First-principles data

H3PO4 attack on a Si(OH)2F-OSiH3 cluster representing SiO2 with Si–O bond rupture in aqueous medium, 1 explicit waters beyond the reactants, c(etchant) = 1 mol/L, associative by LC-ωPBE-D3(BJ)/SMD//B3LYP-D4 (remark: this method missed its lab check; the change with temperature is unreliable) → log10 of the Eyring rate per bond in s⁻¹ (80 °C, 1 mol/L of etchant) 3.2, log10 of the Eyring rate per bond in s⁻¹ (160 °C, 1 mol/L of etchant) 3.1
HF attack on a Si(OH)2F-GeH3 cluster representing SiGe with Si–Ge bond rupture in aqueous medium, 3 added explicit waters, c(etchant) = 1 mol/L, along the associative path by LC-ωPBE-D3(BJ)/SMD//B3LYP-D4 (remark: this method missed its lab check; the change with temperature is unreliable; ωB97M-V's barriers for Ge and SiGe are far above those from measured etch rates) → log10 of the Eyring rate per bond in s⁻¹ (80 °C, 1 mol/L of etchant) -0.3
the aqueous cleavage of the Si-Ge bond of Si(GeH3)3-GeH3 (a cluster model of SiGe) by HF2⁻ with NH4⁺, 3 further explicit waters, etchant at 1 mol/L, its parts already together, direct path with no adduct by PBE0-D3(BJ)/SMD//B3LYP-D4 (remark: this method missed its lab check; the change with temperature is unreliable; ωB97M-V's barriers for Ge and SiGe are far above those from measured etch rates) → log10 of the Eyring rate per bond in s⁻¹ (80 °C, 1 mol/L of preassociated etchant) -6.5
aqueous Nb-O scission with OH⁻ as the etching species (NbO(OH)2-ONbO(OH)2 cluster for Nb2O5), reactants plus 3 explicit H2O, etchant conc. 1 M, hydrolysis route by LC-ωPBE-D3(BJ)/SMD//B3LYP-D4 (remark: this method missed its lab check; the change with temperature is unreliable; rough, as its top isn't a saddle; the metal has fewer neighbors than in many solids, so may react far more easily than its film; the metal may hold too few waters; ωB97M-V's barriers on metals are below measured ones; forms with a further bridge, which can be much lower, were left out) → log10 of the Eyring rate per bond in s⁻¹ (80 °C, 1 mol/L of etchant) 9.1
the aqueous cleavage of the Si-Si bond of Si(OH)3-Si(SiH3)(GeH3)2 (a cluster model of SiGe) by F⁻, 3 further explicit waters, etchant at 1 mol/L, associative path by PBE0-D3(BJ)/SMD//B3LYP-D4 (remark: this method missed its lab check; the change with temperature is unreliable) → log10 of the Eyring rate per bond in s⁻¹ (80 °C, 1 mol/L of etchant) 4.5
aqueous Si–O cleavage of SiF3-OH by the H3PO4/H3O⁺ pair, associative route in 1 M pre-associated etchant with 3 extra explicit solvent waters by LC-ωPBE-D3(BJ)/SMD//B3LYP-D4 (remark: this method missed its lab check; the change with temperature is unreliable) → log10 of the Eyring rate per bond in s⁻¹ (80 °C, 1 mol/L of preassociated etchant) 2.3, log10 of the Eyring rate per bond in s⁻¹ (160 °C, 1 mol/L of preassociated etchant) 2.3
aqueous cleavage of the Hf-O bond of Hf(OH)3-OY(OH)2(H2O) (a cluster model of doped or mixed HfO2) by acid hydrolysis with H3O⁺, reactants plus 3 explicit H2O, etchant conc. 1 M, hydrolysis route by ωB97M-V/C-PCM//B3LYP-D4 (remark: this method missed its lab check; the change with temperature is unreliable; the metal has fewer neighbors than in many solids, so may react far more easily than its film; the metal may hold too few waters; ωB97M-V's barriers on metals are below measured ones; forms with a further bridge, which can be much lower, were left out) → log10 of the Eyring rate per bond in s⁻¹ (80 °C, 1 mol/L of etchant) 5.8, log10 of the Eyring rate per bond in s⁻¹ (160 °C, 1 mol/L of etchant) 7.1
aqueous oxidation of the Si-Si bond of SiF3-SiF3 (a cluster model of silicon) by peracetic acid, 3 extra explicit H2O, [etchant] = 1 M, multistep oxidation pathway by ωB97M-V/C-PCM//B3LYP-D4 (remark: this method missed its lab check; the change with temperature is unreliable) → log10 of the Eyring rate per bond in s⁻¹ (80 °C, 1 mol/L of etchant) 8.6
aqueous oxidation of the Si-P bond of Si(OH)3-PH2 (a cluster model of phosphorus-doped silicon) by peracetic acid, 3 extra explicit H2O, [etchant] = 1 M, multistep oxidation pathway by LC-ωPBE-D3(BJ)/SMD//B3LYP-D4 (remark: this method missed its lab check; the change with temperature is unreliable; B3LYP-D4 and ωB97M-V disagree, so the saddle may be misplaced) → log10 of the Eyring rate per bond in s⁻¹ (80 °C, 1 mol/L of etchant) -4.3
aqueous cleavage of the Sn-O bond of Sn(CH3)(OH)2-OSn(OH)2CH3 (a cluster model of a tin-oxo resist) by HO2⁻ (keeping its O-O bond), microsolvated by 3 extra waters, 1 mol/L etchant, metal binds the entering ligand first by r2SCAN-D4/SMD//B3LYP-D4 (remark: this method missed its lab check; the change with temperature is unreliable; a lower path may exist; the metal has fewer neighbors than in many solids, so may react far more easily than its film; the metal may hold too few waters; ωB97M-V's barriers on metals are below measured ones; forms with a further bridge, which can be much lower, were left out) → log10 of the Eyring rate per bond in s⁻¹ (80 °C, 1 mol/L of etchant) 9.2
combined attack of HF and H3O⁺ on a SiF3-NHBH2 cluster representing SiBN with Si–N bond rupture in aqueous medium, associative route in 1 M pre-associated etchant with 3 extra explicit solvent waters by DLPNO-CCSD(T)/CBS//B3LYP-D4 plus ωB97M-V/SMD solvation (remark: this method missed its lab check; the change with temperature is unreliable; ωB97M-V's Si-N barriers are far below those from measured etch rates) → log10 of the Eyring rate per bond in s⁻¹ (80 °C, 1 mol/L of preassociated etchant) 2.6
attack of HF on SiF3-OGa(OH)2(H2O) (a cluster representing gallium silicate) that breaks the Si–O bond in water, 3 added explicit waters, c(etchant) = 1 mol/L, along the associative path by r2SCAN-D4/SMD//B3LYP-D4 (remark: this method missed its lab check; the change with temperature is unreliable; the metal has fewer neighbors than in many solids, so may react far more easily than its film; the metal may hold too few waters; forms with a further bridge, which can be much lower, were left out) → log10 of the Eyring rate per bond in s⁻¹ (80 °C, 1 mol/L of etchant) 7.7